DFT results

Crystal  Symmetry  Case  Functional  Remark  Result  lab value
TlPd3O4  No. 225  (331) face  r2SCAN  may be polar  surface energy 1.32 J/m2  -
ZrW2O8  P213  Mn on Zr's site  r2SCAN, against HSE06's band edges  -  defect's donor level, below the conduction-band bottom 4.38 eV; defect's acceptor level, above the valence-band top 2.78 eV; defect's deepest level, from the nearer band edge 2.40 eV  -
LiV2N3  No. 63  (001) face  PBEsol  -  surface energy 0.67 J/m2  -
CuAu-I ordered InGaAs2  -  -  r2SCAN+rVV10  -  density 5.50 g/cm³; energy above competing phases 23 meV/atom; cohesive energy 3.33 eV/atom  -
tetragonal spinel Mn2TiO4  -  (100) face  r2SCAN+U  -  surface energy 1.24 J/m2  -
LuTc2  P63/mmc  -  r2SCAN+rVV10  -  shear modulus 28 GPa; Young's modulus 80 GPa  -
LiZnAsO4  No. 82  -  r2SCAN+rVV10  -  bulk modulus 63 GPa  -
high quartz (SiO2)  -  (11-20) face  r2SCAN  may be polar  surface energy 2.97 J/m2  SiO2 (quartz, P3121): surface energy 0.76 J/m² (single crystal, (11-20) face, 298 K, double cantilever cleavage)
NaTiO(BO3)  No. 62  -  HSE06  -  calculated least direct gap 3.63 eV  -
CuAu8  No. 139  (411) face  r2SCAN  -  work function 5.12 eV  -
AgZn2InPo4  No. 121  (102) face  r2SCAN+rVV10  -  surface energy 0.35 J/m2  -
Tb3Pt2Si3  No. 63  -  r2SCAN  -  density 10.03 g/cm³; energy above competing phases 4 meV/atom; states at Fermi level 0.25 per eV per atom  -
InCrO3  No. 62  -  HSE06  -  calculated least direct gap 3.32 eV; calculated band gap with spin-orbit coupling 3.08 eV  -
Hf6CN5  No. 12  neutral missing N atom, N-rich  r2SCAN  -  defect formation energy 3.48 eV  -
Ho4O4S3  Amm2  -  r2SCAN+rVV10  -  electrons' distance to the next band at their edge 1.51 eV; holes' least distance to the next band, among the states near their edge 0.49 eV; hole mass in the lightest direction 0.42 mₑ; hole mass in the heaviest direction 2.99 mₑ; distance from the holes' edge to the other spin's 0.00 eV; holes' distance to the next band at their edge 0.61 eV  -
Pd6CuSn2  No. 136  (110) face  r2SCAN  -  surface energy 1.42 J/m2  -